DFT results

DFT-r2SCAN gives hexagonal AgNbS2 (P63/mmc, no. 194) a resistivity times mean free path along worst axis of 256 ×10⁻¹⁶ Ω m². DFT-r2SCAN gives monoclinic CoRhS4 (P21/c, no. 14) a resistivity times mean free path along worst axis of 57.8 ×10⁻¹⁶ Ω m² and a spin polarisation of current of 97 %.